DFT results

structurally rearranged NH2- and NH-functionalized amorphous Si3N4 with chlorine in place of 1.7 NH2 groups per square nanometer, reaction NH2(surface) + 1/2 Cl2(g) → Cl(surface) + 1/2 N2(g) + H2(g), simulation cell with a 1.16 nm² cross-section parallel to the surface
functional: rev-vdW-DF2//r2SCAN+rVV10
remark: not checked against measurements; its edge-sharing tetrahedra may be unusually reactive; one patch of a glass that a learned potential made
cumulative average reaction energy up to this coverage, starting from zero: -0.51 eV

mixed H/Br-terminated Si(100)-(2×1), made from the one-H-per-dimer-atom surface by replacing 0.8 H per nm² with Br, reaction H(surface) + 1/2 Br2(g) → Br(surface) + 1/2 H2(g), simulation cell with a 1.18 nm² cross-section parallel to the surface
functional: HSE06//r2SCAN+rVV10
remark: r2SCAN+rVV10 missed its lab check on metals
cumulative average reaction energy up to this coverage, starting from zero: -1.26 eV

initially clean monoclinic HfO2(-111) with 3.1 O per nm² each replaced by 2 Br, reaction O(surface) + Br2(g) → 2 Br(surface) + 1/2 O2(g), simulation cell with a 1.31 nm² cross-section parallel to the surface
functional: RPBE//r2SCAN+rVV10
remark: not checked against measurements
cumulative average reaction energy up to this coverage, starting from zero: 0.74 eV

Cu(100) slab, initially bare, with O surface coverage of 1.0 atoms per square nanometre, reaction 1/2 O2(g) → O(surface), simulation cell with a 1.01 nm² cross-section parallel to the surface
functional: RPBE//r2SCAN+rVV10
remark: r2SCAN+rVV10 missed its lab check
cumulative average reaction energy up to this coverage, starting from zero: -1.51 eV

Si0.5Ge0.5(100), with OH on each dimer's Si and H on its Ge, on alternate sides of the row, after replacing 3.3 OH per nm² by F, reaction OH(surface) + 1/2 F2(g) → F(surface) + 1/2 O2(g) + 1/2 H2(g), simulation cell with a 1.23 nm² cross-section parallel to the surface
functional: rev-vdW-DF2//r2SCAN+rVV10
remark: r2SCAN+rVV10 missed its lab check on metals; one random arrangement of the alloy
cumulative average reaction energy up to this coverage, starting from zero: -0.67 eV

AlN(10-10), with one F on each top Al and one H on each top N, after adsorbing 1.1 HF per nm², reaction HF(g) → HF(surface, split or whole), simulation cell with a 0.93 nm² cross-section parallel to the surface
functional: RPBE//r2SCAN+rVV10
remark: not checked against measurements
cumulative average reaction energy up to this coverage, starting from zero: -0.15 eV

Al(100) slab, initially bare, with F surface coverage of 18.9 atoms per square nanometre, reaction F(g) → F(surface), simulation cell with a 1.27 nm² cross-section parallel to the surface
functional: rev-vdW-DF2//r2SCAN+rVV10
remark: r2SCAN+rVV10 missed its lab check; a rebuilt layer, which a real surface needn't reach
cumulative average reaction energy up to this coverage, starting from zero: -5.81 eV